Computed values

The F$_{Te}$ defect in Mg$_{4}$TeSe$_{2}$S [P-4m2, tetragonal] (in the growth that favours it most) was studied in r2SCAN+rVV10 with HSE06 band edges, where its defect formation energy with E$_{F}$ halfway between the VBM and CBM equals 0.97 eV.
Within r2SCAN+rVV10 with HSE06 band edges, the V$_{Mg}$ defect in magnesium indium aluminum telluride MgInAlTe$_{4}$ [I-4, tetragonal] (in the growth that favours it most) (remark: further charges may be stable) is found to have an energy of formation for net charge +4 with the electron chemical potential at the VBM of 1.89 eV, an energy of formation for net charge +3 with the electron chemical potential at the VBM of 1.44 eV, an energy of formation for net charge +1 with the electron chemical potential at the VBM of 1.13 eV, an energy of formation for net charge 0 with the electron chemical potential at the VBM of 1.51 eV, an energy of formation for net charge -1 with the electron chemical potential at the VBM of 2.03 eV and an energy of formation for net charge -2 with the electron chemical potential at the VBM of 3.12 eV.
Within DFT-r2SCAN, the (101) surface of Sc4TiN5 [I4/mmm] (ending in half a plane of N over Sc, N, Sc, N and Ti) is found to have a specific surface energy of 3.03 J/m2.
GaBi intermetallic [P4/nmm, tetragonal] was studied in r2SCAN+rVV10, where its calculated band gap E$_{g}$ equals 0.00 eV.
A (001)-oriented surface of sodium molybdenum chloride NaMo$_{6}$Cl$_{13}$ [P-1, triclinic] (outermost layer Cl, subsurface Na and, on the other side, outermost layer Cl, subsurface Cl and Cl) was studied in r2SCAN+U+rVV10, where its average surface formation energy equals 0.28 J/m2, its onset of empty surface states below the bulk CB edge equals 0.26 eV and its mean tensile surface stress averaged over in-plane directions equals 0.0 N/m.
A (10-10)-oriented surface of barium strontium oxide Ba$_{2}$SrO$_{3}$ [P-3m1, trigonal] (outermost layer BaO, subsurface SrO, from the bulk band edges) was studied in DFT-HSE06, where its electron affinity equals 0.39 eV.
Within r2SCAN+rVV10 with HSE06 band edges, Er incorporated on the Pd sublattice in PdSe$_2$O$_5$ [C2/c] (chemical potentials set by the host's decomposition products) (remark: further charges may be stable) is found to have an energy of formation for net charge +1 with the electron chemical potential at the VBM of 0.37 eV and an energy of formation for net charge 0 with the electron chemical potential at the VBM of 2.26 eV.
Within r2SCAN with HSE06 band edges, Ge on P's site in Cu2P7 [C2/m] (site 8j at 0.12 0.34 0.17, in the growth that favours it most) is found to have an energy of formation for net charge 0 with the electron chemical potential at the VBM of 1.04 eV and an energy of formation for net charge -1 with the electron chemical potential at the VBM of 1.09 eV.